Simulation summary

When a film of LaPd3(100) on MoB(001) is calculated with r2SCAN+rVV10, the work of separation W_sep is 3.65 J/m², the shortest interatomic distance across the interface is 2.10 Å and the contact potential across the interface is 0.12 eV.
When the ZrSi/Si(111) metal-semiconductor junction, with segregated Te is calculated with r2SCAN, the interfacial energy is 1.12 J/m².
When CaAl2 on diamond(001) is calculated with r2SCAN, the interfacial energy is 3.91 J/m².
We ran r2SCAN+rVV10 with HSE06 band edges on Ag(111)/X1 oxyorthosilicate-structured La2SiO5(100) and found that its Schottky barrier to the conduction band is 3.04 eV.
When the Sc/AlAs(110) metal-semiconductor junction is calculated with r2SCAN, the interfacial energy is -1.77 J/m².
When the La0.5Bi0.5ScO3/SrZr0.25Sn0.75O3 heterojunction, strained to BaSnO3 (001) is calculated with a dielectric-dependent hybrid with spin–orbit coupling, the valence band offset Ev(La0.5Bi0.5ScO3) − Ev(SrZr0.25Sn0.75O3) is 1.146 eV, the computed band gap Eg of La0.5Bi0.5ScO3 is 3.858 eV and the computed band gap Eg of SrZr0.25Sn0.75O3 is 5.075 eV.
We ran r2SCAN on NiSi on Si(001), with segregated La and found that its interfacial energy is 0.94 J/m².
When Fm-3m Ir2P(111) on Fm-3m Be2C(111) is calculated with r2SCAN+rVV10 with HSE06 band edges (remark: this method failed a lab check: a barrier's change between two metals on one substrate), the Schottky barrier to the conduction band is 1.51 eV and the Schottky barrier to the valence band is 0.39 eV.
We ran r2SCAN+rVV10 with HSE06 band edges on single-layer ZrNCl supported on Pt3Sn(111) (remark: this method failed a lab check: a barrier's change between two contacts, against spectra) and found that its Schottky barrier to the conduction band is 0.385 eV and its Schottky barrier to the valence band is 2.497 eV.
When the amorphous Be0.8Ti0.2O1.2–4H-SiC interface is calculated with r2SCAN (remark: a learned potential made the glass), the insulator mass density ρ is 2.652 g/cc and the electronic contribution to the insulator's dielectric constant is 3.164.
When a film of YScO3(100) on CuAlSe2(110) is calculated with r2SCAN+rVV10, the work of separation W_sep is 1.41 J/m², the shortest interatomic distance across the interface is 1.76 Å and the interface dipole potential step ΔV is -1.55 eV.
We ran r2SCAN+rVV10 with HSE06 band edges on the Lu2O3(100)/SrO(100) interface and found that its valence band offset Ev(Lu2O3) − Ev(SrO) is -0.99 eV and its conduction band offset Ec(Lu2O3) − Ec(SrO) is -0.05 eV.
We ran r2SCAN on amorphous HfO2 with a Pd3Os overlayer (remark: a learned potential made the glass; this method failed a lab check: effective work function on HfO₂) and found that its effective workfunction Φ_eff is 4.782 eV.
We ran r2SCAN+rVV10 on Nb(110)/CrB-structured NbB(111) (remark: this method failed its lab check) and found that its work of separation W_sep is 4.61 J/m², its interfacial work of adhesion (bounded above by 2γ of the metal) is 4.61 J/m² and its contact angle θ is 31 degrees.
When a film of TaSb2(10-1) on TaSe3(10-2) is calculated with r2SCAN+rVV10, the work of separation W_sep is 0.30 J/m², the shortest interatomic distance across the interface is 2.92 Å and the contact potential across the interface is -0.51 eV.
When the Au3Zn/6H-SiC(000-1) metal-semiconductor junction is calculated with r2SCAN with HSE06 band edges (remark: this method failed its lab check), the Schottky barrier to the conduction band is 1.30 eV and the Schottky barrier to the valence band is 1.61 eV.
We ran r2SCAN+rVV10 with HSE06 band edges on the SnS2(0001)/cubic ZnS(111)A interface and found that its valence band offset Ev(SnS2) − Ev(ZnS) is -1.48 eV and its conduction band offset Ec(SnS2) − Ec(ZnS) is -2.60 eV.
When the MgCu2/SiGe(110) metal-semiconductor junction is calculated with r2SCAN with HSE06 band edges (remark: this method failed its lab check), the Schottky barrier to the conduction band is 0.68 eV and the Schottky barrier to the valence band is 0.35 eV.
When the ZnSe(110)/ZnSiAs2(110) interface is calculated with r2SCAN+rVV10 with HSE06 band edges (remark: not checked against measurements), the valence band offset Ev(ZnSe) − Ev(ZnSiAs2) is -0.90 eV and the conduction band offset Ec(ZnSe) − Ec(ZnSiAs2) is -0.26 eV.
When K2S(111) with a Ti3O(0001) overlayer is calculated with r2SCAN+rVV10 with HSE06 band edges (remark: this method failed a lab check: a barrier's change between two metals on one substrate), the Schottky barrier to the conduction band is -0.18 eV and the Schottky barrier to the valence band is 3.53 eV.
We ran r2SCAN+rVV10 with HSE06 band edges on Rb2SnCl6(111) with a Pt2B(10-10) overlayer (remark: this method failed a lab check: a barrier's change between two metals on one substrate) and found that its Schottky barrier to the conduction band is 0.75 eV and its Schottky barrier to the valence band is 3.02 eV.
We ran r2SCAN+rVV10 with HSE06 band edges on the CrI3(0001)/SiO2(001) [P41212] interface and found that its valence band offset Ev(CrI3) − Ev(SiO2) is 3.92 eV and its conduction band offset Ec(CrI3) − Ec(SiO2) is -2.16 eV.
When I-42d ZnSnAs2(110) on F-43m InAs(110) is calculated with r2SCAN+rVV10 with HSE06 band edges (remark: not checked against measurements), the valence band offset Ev(ZnSnAs2) − Ev(InAs) is 0.06 eV and the conduction band offset Ec(ZnSnAs2) − Ec(InAs) is 0.41 eV.
We ran r2SCAN+rVV10 with HSE06 band edges on Mg3Sb2(10-11) with a ZrSi2(021) overlayer (remark: this method failed a lab check: a barrier's change between two metals on one substrate) and found that its Schottky barrier to the conduction band is 0.33 eV and its Schottky barrier to the valence band is 0.19 eV.
We ran r2SCAN with hybrid band edges on the amorphous Sc0.6Ti0.4O1.7–GaN interface (remark: a learned potential made the glass; this method failed a lab check: barrier for electrons) and found that its conduction band offset (Sc0.6Ti0.4O1.7 relative to GaN) is 1.185 eV.
When a film of Ta3Al2C(100) on Si2CN4(100) is calculated with r2SCAN+rVV10, the shortest interatomic distance across the interface is 1.49 Å and the interface dipole potential step ΔV is -0.62 eV.
When the Al0.25Ga0.75As0.5P0.5/In0.25Al0.75As heterojunction, strained to GaAs (001) is calculated with HSE06 with spin–orbit coupling, the conduction band offset Ec(In0.25Al0.75As) − Ec(Al0.25Ga0.75As0.5P0.5) is -0.035 eV, the valence band offset Ev(Al0.25Ga0.75As0.5P0.5) − Ev(In0.25Al0.75As) is 0.018 eV, the computed band gap Eg of Al0.25Ga0.75As0.5P0.5 is 1.807 eV and the computed band gap Eg of In0.25Al0.75As is 1.791 eV.
When R-3m BaTiF6(01-12) on I-42d SiO2(100) is calculated with r2SCAN+rVV10 with HSE06 band edges, the valence band offset Ev(BaTiF6) − Ev(SiO2) is -1.03 eV and the conduction band offset Ec(BaTiF6) − Ec(SiO2) is -2.22 eV.
When Fd-3m C(111) on Fm-3m Al(111) is calculated with r2SCAN+rVV10 (remark: this method missed its lab check), the zero-frequency relative permittivity of the film in the normal direction is 5.83.
When crystalline Hf3ZrN4 on amorphous ZrO2 with 2 O/nm² between them is calculated with r2SCAN (remark: a learned potential made the glass), the electrode work function (WF) after interface cleavage is 4.797 eV and the unrelaxed work of separation is 4.780 J/m².
When a film of SrHfO3(001) on Ba3Nb2O8(01-12) is calculated with r2SCAN+rVV10, the work of separation W_sep is 1.32 J/m², the shortest interatomic distance across the interface is 2.27 Å and the interface dipole potential step ΔV is 0.69 eV.
We ran r2SCAN+rVV10 on Pmmn Cu3Al(001) on Pnma NaMgF3(010) (remark: this method failed a lab check: work of separation) and found that its work of separation W_sep is 0.71 J/m².